Computed values

Formula, Symmetry, System, Functional, Remark, Result
tetragonal Ga2S2Te, #109, "substitutional P impurity at the S site, 1/12 substitution", HSE, -, calculated ε(lowest unoccupied) − ε(highest occupied) 0.000 eV
BaSrSbI, R3m, "Sn substituting for Sb, 1 in 7", GGA-PBEsol, -, calculated ε(lowest unoccupied) − ε(highest occupied) 0.000 eV
monoclinic VGa4O8, #12, -, r²SCAN50, -, calculated ε(lowest unoccupied) − ε(highest occupied) 7.577 eV; largest local magnetic moment (spin contribution) 0.886 μ_B
orthorhombic ordered Sc0.5In0.375Al0.125N, #25, "neutral N vacancy (site 3 of 6), 32 atoms per supercell", DFT-LDA, -, calculated ε(lowest unoccupied) − ε(highest occupied) 0.000 eV
monoclinic Al2In3N3P2, #8, "substitutional Zn impurity at the In site (site 2 of 3), 1/9 substitution", HSE, -, calculated ε(lowest unoccupied) − ε(highest occupied) 0.000 eV
hexagonal PbFrCO3F, #187, "neutral Fr vacancy, 28 atoms per supercell", DD-RSH-CAM, -, calculated ε(lowest unoccupied) − ε(highest occupied) 0.000 eV
tetragonal Cs2SeF2Cl4, #139, "neutral Cl self-interstitial, 36 atoms per supercell", HSE, -, calculated ε(lowest unoccupied) − ε(highest occupied) 0.000 eV; total spin moment m_s of the cell 1 μ_B; largest local magnetic moment (spin contribution) 0.526 μ_B
CuAsSe2, Pnma, -, OFR2, -, calculated ε(lowest unoccupied) − ε(highest occupied) 0.182 eV
epsilon-InSe, P-6m2, "C substituting for Se (site 1 of 2), 1 in 16", DFT-LDA, -, calculated ε(lowest unoccupied) − ε(highest occupied) 0.073 eV
trigonal VBaKF6, #156, "neutral interstitial Cu atom, 27 atoms per supercell", HISS, -, calculated ε(lowest unoccupied) − ε(highest occupied) 0.786 eV; total spin moment m_s of the cell 7 μ_B; largest local magnetic moment (spin contribution) 2.070 μ_B
chalcopyrite CuBSe2, I-42d, "Pd substituting for Cu, 6.25% Pd", DD-RSH-CAM, -, calculated ε(lowest unoccupied) − ε(highest occupied) 1.576 eV; total spin moment m_s of the cell 1 μ_B; largest local magnetic moment (spin contribution) 0.578 μ_B
orthorhombic Al4NP3, #38, "substitutional Ga impurity at the Al site (next to 4 P), 1/24 substitution", SOGGA, -, calculated ε(lowest unoccupied) − ε(highest occupied) 0.000 eV
stannite CdCu2GeTe4, -, -, r²SCAN0, -, calculated ε(lowest unoccupied) − ε(highest occupied) 1.410 eV
monoclinic AuScOSe, #4, "neutral Se-on-Au antisite (6-fold site), 32 atoms per supercell", HSE, "doubtful: the cell, or its vacuum, may be too small for this result", calculated ε(lowest unoccupied) − ε(highest occupied) 0.000 eV; total spin moment m_s of the cell 0.000 μ_B; largest local magnetic moment (spin contribution) 0.000 μ_B
triclinic Hg4Cd2MgTe7, #1, "substitutional In impurity at the Cd site (site 2 of 2), 1/4 substitution", DFT-LDA, -, calculated ε(lowest unoccupied) − ε(highest occupied) 0.000 eV
monoclinic CaV2O6 (calcium metavanadate), #12, "substitutional Cr impurity at the vanadium site, 1/6 substitution", PBEsol+U, -, calculated ε(lowest unoccupied) − ε(highest occupied) 1.648 eV
trigonal Ga6In2N7As, #156, "neutral N vacancy (site 4 of 7), 48 atoms per supercell", HSE, -, calculated ε(lowest unoccupied) − ε(highest occupied) 0.000 eV
tetragonal Cu2ZnSnSe4 (CZTSe), #121, "substitutional Re impurity at the Cu site, 1/8 substitution", DFT-LDA, -, calculated ε(lowest unoccupied) − ε(highest occupied) 0.000 eV
orthorhombic VTiO4, #29, "substitutional Cr impurity at the vanadium site, 12.5% Cr substitution", GGA-PBEsol, -, calculated ε(lowest unoccupied) − ε(highest occupied) 0.000 eV
orthorhombic SnPb3Se4, #65, "substitutional Bi impurity at the Pb site (site 2 of 2), 16.7% Bi substitution", DFT-LDA, -, calculated ε(lowest unoccupied) − ε(highest occupied) 0.000 eV
rhombohedral Sb4Te3, #166, "substitutional Zr impurity at the Sb site (6-fold site), 1/16 substitution", rev-vdW-DF2, -, calculated ε(lowest unoccupied) − ε(highest occupied) 0.000 eV
Ga2Al3P2Sb3, R3m, "neutral Ga vacancy (site 1 of 2), 40-atom cell", GGA-PBEsol, -, calculated ε(lowest unoccupied) − ε(highest occupied) 0.000 eV
B3 beryllium sulfide, -, "substitutional Br impurity at the S site, 3.7% Br substitution", PBE0, -, calculated ε(lowest unoccupied) − ε(highest occupied) 0.000 eV
BiSb2Te3, P-3m1, "neutral Te vacancy (next to 3 Sb), 48-atom cell", rVV10, -, calculated ε(lowest unoccupied) − ε(highest occupied) 0.040 eV